First-principles data

1. gas-phase reaction Al(CH3)Cl2 → AlCl2 + CH3: a collision-limit estimate on r²SCAN-D4//PBE0-D3(BJ) with Lindemann falloff (remark: not checked against measurements) log10 of the upper-bound first-order rate constant (s⁻¹) at 300 °C under 100 Pa of N2 -12.1
2. Mo(110), with half a layer of O in threefold hollows (2×1), surface Mo atom (bonded to 2 O and 10 Mo, and to Ru of the adsorbate; 1.2 Å below the adsorbate-free surface's top heavy atom) beside reacted (benzene)(1,3-cyclohexadiene)ruthenium (split into C6H8Ru (on Mo and O) and C6H6 (with no bond to the surface)), coverage 0.89 per nm²: r²SCAN+rVV10 (remark: other products may be lower) shortest Mo-O bond distance 2.02 angstrom, max. Mo-O bond distance 2.08 angstrom, minimum Mo–Mo bond length 2.61 angstrom, maximum Mo–Mo bond length 3.21 angstrom, surface–adsorbate Mo–Ru bond length 2.59 angstrom
3. amorphous In-Zn-O with In:Zn = 1:5, O atom (bonded to 5 Zn; 3.92 Å from the defect) at an O vacancy holding one H (charge -1; as H on metal; the missing O was bonded to 4 Zn; nearest metals Zn at 1.8 Å, Zn at 1.9 Å, Zn at 2.1 Å, Zn at 2.7 Å and Zn at 3.1 Å): HSE06 on r²SCAN geometries (remark: such values missed their lab check; a learned potential made the glass; it may ionize in a larger cell; metals trap two of the electrons, and in HSE06 such forms are almost never as stable as charge +1) ¹⁷O quadrupolar coupling constant C_Q -1.31 MHz
4. CH2 on Al-terminated RuAl(100) with 5.6 preadsorbed CH3 per nm², 1.07 nm² cell: optB88-vdW//rev-vdW-DF2 (remark: the same calculation in rev-vdW-DF2 missed its lab check on clean surfaces) ΔE_form (ref. CH4(g) and H2(g)) 1.33 eV, E_ads − E_ads(clean surface), positive if weaker 0.36 eV